monoclinic Ta4CN (C2/m), dilute solid solution of scandium | DFT-r2SCAN | enthalpy of solution of Sc: -1.14 eV | solution energy of Sc at the solubility limit: 0.55 eV | ΔV per Sc atom: 1.8 Å3
orthorhombic Ni5GeO4(BO3)2 (Pnma) | r2SCAN+U | net magnetic moment μ: 0.00 μ_B/atom
hexagonal Hf5Sn3 (P63/mcm) | DFT-r2SCAN | net magnetic moment μ: 0.00 μ_B/atom
orthorhombic BaCdS2 (Pnma) | HSEsol | enthalpy of formation: -1.55 eV/atom
monoclinic NaBaBO3(001) surface (C2/m) | DFT-r2SCAN (remark: may be polar) | surface energy γ: 0.92 J/m^2
minrecordite CaZn(CO3)2 | the study of doping limits (r2SCAN, against HSE06's band edges) | n-type doping limit (E_CBM − E_F): 2.02 eV
tetragonal Mn7ZnN2 (P4/mmm) | DFT-r2SCAN | crystal density: 6.54 g/cm³ | energy above the lowest-energy combination of other phases: -24 meV atom⁻¹ | cohesive energy of the solid: 3.72 eV/atom | D(E_F): 0.24 per eV per atom
wurtzite-stannite Ag2HgSnSe4 | r2SCAN+rVV10 | elongation of the equilibrium morphology: 1.4 | equilibrium crystal shape (ECS) flatness: 1.272 | area-averaged γ of the equilibrium crystal shape (ECS): 0.33 J/m^2 | formation energy of a 5-nanometer particle: -0.186 eV/atom | equilibrium crystal shape (ECS) sphericity Ψ: 0.87
rhombohedral SrY2O (R-3m) | DFT-r2SCAN | formation energy E_f of the most favorable swap defect between two different elements: 0.24 eV
orthorhombic YNiGe2(010) surface (Cmcm), slab: large | RPBE | adsorption energy of atomic sulfur at the GGA-RPBE level: -1.78 eV
trigonal CuScS2 (P3m1) | DFT-HSE06 | net magnetic moment μ: 0.00 μ_B/atom
cubic perovskite strontium ferrate(IV) (Pm-3m) | r2SCAN+U | cell volume per atom: 11.4 Å³ per atom
hexagonal DyMg2Cu9(10-10) surface (P63/mmc) | DFT-r2SCAN | E_vac − E_F: 3.85 eV
monoclinic Gd5Ru2O12 (C2/m) | DFT-r2SCAN | calculated band-gap energy: 1.20 eV
rhombohedral Ti2VMo2(10-11) surface (R-3m) | DFT-r2SCAN | E_vac − E_F: 3.64 eV
monoclinic Sc5TiN6 (C2/m) | DFT-r2SCAN | surface energy of the most stable facet and termination: 1.38 J/m^2 | work function of the most stable termination of the lowest-energy surface: 2.55 eV
tetragonal Sr2Cu2CoO2Se2(105) surface (I4/mmm) | band alignment (HSE06, as a correction to r2SCAN+rVV10) | minimum band offset relative to InP (HSE06): -1.06 eV | HSE06 hole injection barrier from InP at the lowest-energy surface: -1.06 eV | ΔE_c relative to InP (HSE06, most stable surface): 1.96 eV
rhombohedral zinc fluosilicate (ZnSiF6) (R-3) | DFT-HSE06 | calculated minimum direct band gap: 8.77 eV
tetragonal Hf3Sn2(100) surface (P4/mbm) | DFT-r2SCAN | E_vac − E_F: 3.90 eV
trigonal Mg2VO3 (P-3m1) | DFT-r2SCAN | crystal density: 4.32 g/cm³ | energy above the lowest-energy combination of other phases: 12 meV atom⁻¹ | cohesive energy of the solid: 5.49 eV/atom
orthorhombic Hf3CuN (Cmcm) | DFT-r2SCAN | cell volume per atom: 15.8 Å³ per atom
rhombohedral Ti3Nb3Sn2(10-11) surface (R32) | DFT-r2SCAN (remark: on (10−11), O next to Ti, H to Nb and Ti) | r2SCAN energy of H2O fragments coadsorbed on neighboring sites: -2.81 eV
tetragonal CeRuPN(001) surface (P4/nmm) | RPBE | adsorption energy of atomic hydrogen at the GGA-RPBE level: 0.06 eV
hexagonal close-packed yttrium | DFT-r2SCAN | crystal density: 4.38 g/cm³ | energy above the lowest-energy combination of other phases: 0 meV atom⁻¹ | cohesive energy of the solid: 4.12 eV/atom | D(E_F): 0.86 per eV per atom [lab value: density = 4.47 g/cm³, cohesive energy = 103 kcal/mol (298 K)]